Computed values

CuMgLaSi$_2$ in I$\bar{4}$m2 / r2SCAN / electrons per atom (filled shells, La 5d): 2.4 / band centre from the Fermi level (filled shells, La 5d): -2.89 eV / electrons per atom (filled shells, La 4f): 0.2 / band centre from the Fermi level (filled shells, La 4f): -1.87 eV / electrons per atom (filled shells, Cu 3d): 9.7 / band centre from the Fermi level (filled shells, Cu 3d): -3.56 eV